Computed values

Within SevenNet-l3i5 (machine-learned potential), NbTaLi₂O₆ [#148] is found to have a lowest ω_opt(Γ) (< 0 if imaginary) of -99.74 1/cm.